Crystal	Space group	System	Method	Electronic DOS in a window of about ±0.2 eV centered on the Fermi energy [states/eV per atom]	E_strain [meV atom⁻¹]	Average in-plane stress (tensile positive) [GPa]
Nb3Si2	P4/mbm	-3% equibiaxial strain in (110), other strain components zero	DFT (PBEsol)	0.688	47.18	-16.71